Q: What does LAK on r2SCAN geometries give for InP (F-43m) with Sc on 6.25% of the In sites (1.2×10²¹ cm⁻³) (periodic array of neutral dopants, at the undoped r2SCAN+rVV10 lattice, no spin-orbit coupling) (remark: not checked against measurements)?
A: The number of free carriers per dopant in the host's bands is 0.00.